First-principles data

Crystal; System; Theory; Remark; C_Q(¹⁷O) [MHz]
glassy InGaZnO4; "O atom (bonded to 3 Ga; 2.81 Å from the defect) at interstitial H (charge -1; as H on metal; nearest metals Ga at 1.6 Å, Zn at 1.8 Å, Ga at 2.9 Å, In at 3.0 Å and Ga at 3.2 Å)"; HSE06 on r²SCAN geometries; "such values missed their lab check; a learned potential made the glass; usually not the lowest form at this charge"; 4.50